Simulation summary

[PET-OMAD-S (machine-learned potential)] bismuth antimonide [Fm-3m]: compression modulus = 49 GPa
[MACE-MPA-0 (machine-learned potential)] Nb3CP2 [P-3m1]: compression modulus = 159 GPa
[r2SCAN] gallium antimonide, constrained to the InSb lattice: compression modulus = 17 GPa [lab value: unstrained GaSb (phase not stated): bulk modulus = 56.4 GPa (298 K, cubic, from single-crystal elastic constants)]
[PBE] face-centered cubic ruthenium: compression modulus = 319 GPa [lab value: Ru (P63/mmc): bulk modulus = 320.8 GPa (300 K)]